First-principles data

With PBEsol, we obtain for CrPt2 (space group No. 8) (on the lattice of CrIr2) (remark: doubtful) a net magnetic moment of 0.04 μB per atom.